Simulation summary

r²SCAN gives an O atom (bonded to 2 In, 1 Ga and 1 Zn; 3.39 Å from the defect) at an O vacancy holding one H (charge -1; as H on metal; the missing O was bonded to 3 In and 1 Ga; nearest metals Ga at 1.8 Å, In at 2.2 Å, In at 2.4 Å, In at 2.5 Å and Ga at 3.4 Å) in a-InGaZnO (In:Ga:Zn = 2:1:2) (remark: not checked against measurements; a learned potential made the glass; it may ionize in a larger cell; metals trap two of the electrons, and in HSE06 such forms are almost never as stable as charge +1; without the cell's charged background, about 0.2 eV higher per unit of positive charge; with the core hole its sign may differ) an initial-state O 1s binding-energy shift (relative to its element's mean in the defect-free film) of 0.63 eV and an initial-state O 1s binding-energy shift (relative to the same atom without the defect) of 0.18 eV.

LAK on r2SCAN geometries gives a Ga atom (bonded to 4 O at 1.80 to 1.94 Å) in amorphous In-Ga oxide (In:Ga = 1:1) (defect-free, quenched sample 5) (remark: such values missed their lab check; a learned potential made the glass) a quadrupole coupling C_Q of ⁷¹Ga of -28.1 MHz.

RPBE//rev-vdW-DF2 predicts that the reaction Al(CH3CH(CH2)CH3)3Cl* + ZrCpCl2* → Al(CH3CH(CH2)CH3)2Cl* + Zr(CH3CH(CH2)CH3)CpCl2* on Al-terminated D023-ZrAl3(110) (remark: this method puts whole depositions too far uphill) has a reaction energy (each species adsorbed separately) of 0.87 eV.

RPBE on r2SCAN geometries predicts that interstitial K in amorphous Ru80P20 (relaxation started from the biggest holes in the network, averaged over sites) (remark: not checked against measurements; a learned potential made the glass) has a solution energy (against bulk K) of 3.83 eV.

r²SCAN predicts that Si on Zn's site with added H near the interface of amorphous Al2O3 on ZnO(11-20) (depth in ZnO = 2.4 Å, relative to interface 1) (remark: one site in one model; not checked against measurements) has a binding energy (positive if bound) relative to interstitial H 5.5 Å into the ZnO (Fermi level at the VBM of ZnO) of 0.04 eV, a binding energy (positive if bound) relative to interstitial H 5.5 Å into the ZnO (Fermi level at mid-gap of ZnO) of 0.04 eV and a binding energy (positive if bound) relative to interstitial H 5.5 Å into the ZnO (Fermi level at the CBM of ZnO) of 0.04 eV.

HSE06-D3(BJ) predicts that the band of the Al-N stretch of NH2 bonded to Al (mixed with the motion of the slab's own bonds; rock of NH2 bonded to Al; 5 modes per cell) at the reacting site after the step N-H* + HfCl4 → N-HfCl3* + HCl on AlN(10-10) with NH2 and H coadsorbed one per site on all first-layer Al and N atoms respectively (computational cell 0.9 nm² in area) (remark: the product may have lower forms) has a mean length of the stretching bonds of 1.816 Å.

PBEsol gives the band of the Ge-H stretch of GeH3 bonded to Ge (one mode per cell) at the reacting site after the step Ge2H6(g) → GeH3* + GeH3* (at two bonded surface atoms (bare Si and bare Ge)) on Si(110) surface with all other sites capped by H (computational cell 1.3 nm² in area) (remark: not checked against measurements; the product may have lower forms; rough, from few k-points) an infrared intensity (per cell, summed over both in-plane directions) of 220 km/mol.

RPBE predicts that SiC (P63mc, No. 186) (6H polytype, pure shear stress on the (0001) plane in the [1-100] direction) (remark: the same calculation in r2SCAN missed its lab check; the crystal gives way abruptly) has an ideal shear strength (first peak of the true stress) of 28.4 GPa.

HSE06 ΔSCF on r2SCAN+rVV10 geometries predicts that a C atom (in C4F6; bonded to F and 2 C, and to Ge of the surface) of reacted hexafluorobutadiene (inserted into a surface Ge-Si bond) on Si0.5Ge0.5(100) surface with OH bound to the Si atom and H to the Ge atom of each dimer, on alternating sides of the row (areal coverage of 0.82 per square nanometer) (remark: its lab check passed, but had no case like this; one random arrangement of the alloy; other products may be lower) has a core-level C 1s binding energy (from the vacuum level of the adsorbate-free surface, calibrated to one measured line) of 291.79 eV.

r2SCAN on HSE06 geometries gives a pair made of an In-on-Hf substitution and a Lu-on-Hf substitution in m-HfO2 (charge state -1, total spin 1/2, approximate point group C1) (remark: this charge is never the stable one) a net spin on all the Hf atoms of -0.03 electrons, a net spin on all the In atoms of 0.00 electrons, a net spin on all the Lu atoms of 0.01 electrons and a net spin on all the O atoms of 1.02 electrons.

RPBE//r2SCAN+rVV10 gives the ligand transfer F* + SiCl2(CH3)2 → Cl* + SiFCl(CH3)2, which hands Cl to a top Y atom (originally bonded to 3 O and 3 F) on F-covered bixbyite Y2O3(111) with 3.1 F atoms per nm² (periodic surface cell, 1.94 nm² in area) (remark: r2SCAN+rVV10 missed its lab check on barriers; the reagent may bind far more strongly at the surface's O) an activation barrier (from the adsorbed state) of 1.48 eV and an overall barrier (largest rise from any state to a later one, desorption included) of 1.51 eV.

HSE06-D3(BJ)//r2SCAN+rVV10 gives the reaction Sr(NH3)* + 2 F* → Sr vacancy + SrF2(NH3)(g) at a top Sr atom (originally bonded to 7 F) on (111) surface of SrF2 (periodic surface cell, 1.29 nm² in area) (remark: not checked against measurements) a desorption energy of the etch product of 6.37 eV.